| Formula | Method | R(Ga-C_LG) in the reactant, LG = leaving group [Å] | Total Wiberg-Mayer bond order to the leaving ligand | Relaxed force constant of the bond that breaks [N/m] | Atoms-in-molecules (AIM) charge on the leaving ligand in the reactant [e] | Electronic dissociation energy to unrelaxed fragments [kJ/mol] |
|---|---|---|---|---|---|---|
| the gas-phase reaction GaMe2(OtBu) → GaMe(OtBu) + Me | PBE0-D3(BJ) | 1.956 | 0.86 | 231 | -0.41 | 350 |
| the gas-phase reaction Ga(iBu)3 → Ga(iBu)2 + iBu | PBE0-D3(BJ) | 1.976 | 0.86 | 215 | -0.43 | 341 |
| gas-phase reaction GaMe2(NMe2) → GaMe(NMe2) + Me | PBE0-D3(BJ) | 1.957 | 0.89 | 234 | -0.42 | 363 |
| gas-phase reaction GaCl3(CO) → GaCl3 + CO | PBE0-D3(BJ) | 2.312 | 0.40 | 30 | 0.06 | 47 |